DFT results

| Crystal | Space group | System | lab value | Theory | Remark | Result |
|---|---|---|---|---|---|---|
| trigonal In2AlSb3 | P3m1 | neutral In vacancy (site 1 of 4), calculated in a cell of 36 atoms | - | GGA-PBE | doubtful: the moment doesn't fit the electron count, so bands are partly filled on this k-mesh | total magnetic moment per cell 0.550 Bohr magnetons; maximum local spin moment 0.044 Bohr magnetons |
| monoclinic PdTa2S4Se2 | C2/m | - | - | LDA | - | average DOS within approximately ±0.2 eV of the Fermi level 0.185 states/eV per atom |
| trigonal ordered Ga0.5Al0.5As (11-20) surface | P3m1 | d_slab = 10.1 Å | - | GGA-PBE | - | electron affinity χ 3.91 eV |
| α-cristobalite SiO2 | P43212 | - | a = 4.97, c = 6.94 Å (low-cristobalite) | GGA-PBEsol | doubtful | c-axis lattice parameter 6.980 Å |
| 2H-SnS2 | P-3m1 | isolated sheet, 2-layer stack | - | PBE+D3(BJ) | - | cleavage energy Ecl 0.33 J/m^2 |
| RuCoGeSi | - | (100)-oriented film, thickness: approx. 14 Å, indexing: ordered cell, substitution: Pd for outermost Ge | - | r²SCAN | - | magnetic moment 0.40 μ_B/atom |
| Bi2BrI2Cl3 | - | isolated sheet | - | MS2 | doubtful: it includes the strain energy of another functional's geometry | ΔE_mix vs. isostructural 2D Bi2BrI5 and 2D Bi2BrCl5 6.612 meV/atom |
| trigonal GaAlInP3 | P3m1 | - | - | GGA-PBEsol | - | ΔHf -0.37 eV per atom |